Calculated properties

[PBE0-D3(BJ)//ωB97X-D3(BJ)] Ir(acac)(CO)2 + GeH4 → IrH(GeH3)(acac)(CO)2 (oxidative addition, gas phase), acac: acetylacetonate (remark: the same calculation in ωB97M-V missed its lab check on transition metals' reaction enthalpies): reaction enthalpy at 298 K = -31.2 kJ/mol